First-principles data

[DFT-PBEsol] Nb (Im-3m), Ge on Nb's site at the 1/2⟨111⟩ edge dislocation, Burgers vector 1/2⟨111⟩, line along ⟨112⟩, glide plane (110), one defect per 8.0 Å of line: Ge nearest-neighbour distance at the dislocation core = 2.58 Å, Löwdin charge on Ge at the dislocation core = -0.46 e, distance of the lowest-energy site from the dislocation core centre = 0.8 Å, excess Voronoi cell volume at its preferred segregation site in the solute-free core = -3.1 %
[DFT-r2SCAN] Si (Fd-3m), interstitial Ge at the perfect screw dislocation, Burgers vector 1/2⟨110⟩, line along ⟨110⟩, core structure: glide set, reconstructed with a double period, one defect per 15.4 Å of line: dNN(Ge) at the dislocation core, q = 0 = 2.35 Å, Löwdin Q(Ge), core site, charge state 0 = 0.01 e, lowest-energy site to core center distance (q = 0) = 0.8 Å, excess Voronoi cell volume in the defect-free core at its preferred segregation site (charge state 0) = 3.8 %